{"compound": "AlInGa2N2As2", "space_group": "Pmm2", "system": "1 + 1 superlattice", "method": "SCAN", "remark": "doubtful: it includes the strain energy of another functional's geometry", "formation energy per atom [eV atom⁻¹]": -0.24}